DFT results

the study of adsorption in HSE06+D4 (starting from r2SCAN's structures) run on Mo3W5 (P4/mmm), (1 0 4)-oriented surface finished: ΔE_ads(CO) at the HSE06-D4 level = -2.49 eV
HSE06+D3 run on CdCu2GeSe2Te2 (C2) finished: magnetic moment per atom = 0.00 Bohr magnetons per atom
DFT-r2SCAN run on As3PSn2Zn2 (C2) finished: bulk modulus K = 65 GPa
DFT-HSE06 run on Tl2MgSiSe4 (I-42m) finished: calculated minimum direct energy gap = 1.14 eV
a hydrogen-like model (on r2SCAN's band mass) run on wurtzite BP (P63mc), Te on P's site (remark: a hydrogen-like estimate) finished: HSE06 trap depth of the deepest defect level, relative to the nearest band edge = 0.06 eV, ionisation energy of the Te donor (E_CBM − E_D) from HSE06 = 0.06 eV
DFT-HSE06 run on Cu2Te4Tl2Zr (C222) finished: calculated energy band gap = 1.12 eV
r2SCAN+rVV10 run on smirnite (Bi2O5Te) finished: heat of formation = -1.33 eV per atom
DFT-HSE06 run on Co17Ge7O32 (P-43m) finished: heat of formation = -1.58 eV per atom
rev-vdW-DF2 run on AsBiSe3 (R3m) finished: density = 6.67 g/cm3, energy above the convex hull of competing phases = 30 meV/atom
DFT-r2SCAN run on NbW5 (Cmmm) finished: heat of formation = -0.04 eV per atom
optB86b-vdW run on DyH2I (R-3m) finished: heat of formation = -0.96 eV per atom
derived from a search for surface states (r2SCAN) run on GaV3O9 (P21/m) (remark: a learned potential puts a cut that couldn't be used 0.18 J/m² lower; the crystal distorts in a learned potential) finished: fraction of the bulk semilocal band gap retained at the surface = 92 %
DFT-r2SCAN run on Cu3OTi3 (Fd-3m), (1 1 1)-oriented surface finished: specific surface energy = 1.89 J m⁻²
r2SCAN, from the Fermi surface run on LaAlGe (I41md) finished: mean intraband plasma frequency = 1.38 eV
the study of a defect (r2SCAN, against HSE06's band edges) run on Mg2O8Ti3 (P6_3mc), cobalt interstitial defect finished: defect formation enthalpy at mid-gap E_F under the growth conditions most favourable to the defect = -1.15 eV, formation energy of the interstitial with the Fermi level at midgap, referenced to the pure element = -1.15 eV
DFT-r2SCAN run on Sr2CuO4 (I4/mmm), (001) surface finished: specific surface energy = 0.61 J m⁻²
HSE06+D3 run on PPtS (Pbcn) finished: magnetic moment per atom = 0.00 Bohr magnetons per atom
RPA on RPBE's orbitals, for r2SCAN's lowest face run on BCoTm (P4/nmm) finished: RPA surface energy = 1.03 J m⁻²
DFT-HSE06 run on Bi2La4O9 (P1), carriers: electrons finished: minimum eigenvalue of the electron effective mass tensor at the HSE06 level = 1.19 m₀, HSE06 electron effective mass along the heaviest direction = 2.82 m₀, assured conduction-band density of states effective mass at the HSE06 level = 1.49 m₀, electron Fermi-surface complexity factor calculated with the HSE06 hybrid functional = 0.9, assured HSE06 conduction-band complexity factor = 0.9, minimum same-k energy spacing from the lowest conduction band to the next near the conduction band minimum in HSE06 = 0.24 eV
DFT-r2SCAN run on Dy5Zn3 (I4/mcm), (1 1 0)-oriented surface finished: specific surface energy = 1.27 J m⁻²
DFT-r2SCAN run on B24IrTi11 (R-3m) finished: cell volume per atom = 8.5 Å^3/atom
DFT-r2SCAN run on SmGd3Al4O12 (Pm), neutral Al vacancy, Al-rich finished: E_form = 12.97 eV
r2SCAN, against HSE06's band edges run on Ga3N4Sc (Cm), gallium self-interstitial finished: deepest defect level measured from the nearest band edge = 1.09 eV
r2SCAN+rVV10 run on OSc3Zr (Cm), (1 0 0)-oriented surface finished: specific surface energy = 1.64 J m⁻²